Simulation summary

| Formula | Space group | Method | Shear modulus [GPa] | Elastic modulus [GPa] | Poisson's ratio | D_calc [g cm⁻³] | Inverse volume compressibility [GPa] | Elastic anisotropy (universal index) |
|---|---|---|---|---|---|---|---|---|
| tetragonal NiCo3Sc4 | P4/mmm | DFT (r2SCAN) | 65.4 | 162 | 0.24 | 5.52 | 102 | 0.01 |